Calculations on NaLiAl2O4 (space group R-3m) (1 + 1 superlattice) with GGA-PBEsol yield an atomic volume of 8.8 Å3/atom. Calculations on Pd10TaHf (space group C2/m) with optB86b-vdW (remark: doubtful: it includes the strain energy of another functional's geometry) yield a ΔE_mix vs. Cmmm TaPd5 and Cmmm HfPd5 of -2.280 meV per atom. With PET-OMat-S (machine-learned potential), we obtain for AlIr2TaCa (space group I-4m2) an atomic volume of 19.5 Å3/atom. With HISS, we obtain for SrZnTeO5 (space group C2/c) a calculated bandgap energy of 4.94 eV. With PET-MAD-S 1.6 (machine-learned potential), we obtain for AlGa2N3 (space group P3m1) (under uniaxial strain of +3% in the [0001] direction, other dimensions fixed) a strain energy Es of 12.55 meV per atom and a uniaxial tensile stress (negative in compression) of 11.93 GPa. Calculations on ordered GaP0.2As0.8 (space group R3m) with PET-OMAD-S+D3(BJ) (machine-learned potential) yield an atomic volume of 21.5 Å3/atom. With HSE06, we obtain for YSnN2 (space group R-3m) a θD^el of 434.1 K. Calculations on Zn4MgS3Te2 (space group Imm2) (uniaxial [100] strain of +2%) with GGA-PBEsol yield a lowest ω_opt(Γ) (< 0 if imaginary) of 39.01 cm-1. With GW (G₀W₀@r²SCAN), we obtain for Li3RbCsBr5 (space group Cm) a calculated bandgap energy of 6.93 eV. Calculations on Al3GaGd (space group I4mm) with r²SCAN yield a total magnetic moment per atom of 1.45 μ_B/atom. Calculations on Pb2CaTe3 (space group Immm) with LDA yield a formation energy per atom of -0.79 eV atom⁻¹. Calculations on MoSTe (space group Cm) (-3% uniaxial strain along [010]) with PET-OMat-S+D3(BJ) (machine-learned potential) yield a lowest ω_opt(Γ) (< 0 if imaginary) of 78.49 cm-1. Calculations on AgCuBa2 (space group R3m) with GGA-PBEsol (remark: without LO-TO splitting) yield a highest-frequency Γ mode without LO–TO splitting of 152 cm-1. Calculations on CuAu-ordered GaCuS2 (space group P-4m2) (cell parameters taken from CuAlS2) with r²SCAN yield a calculated bandgap energy of 0.95 eV. Experiment gives unstrained GaCuS2 (chalcopyrite, I-42d) a band gap of 2.43 eV (300 K). Calculations on MgPtPd2 (space group P4/mmm) with r²SCAN yield a formation energy per atom of -0.52 eV atom⁻¹. With DD-r²SCANH, we obtain for InAl4P3As2 (space group R3m) (at 1.5 GPa) a calculated direct band gap of 2.974 eV.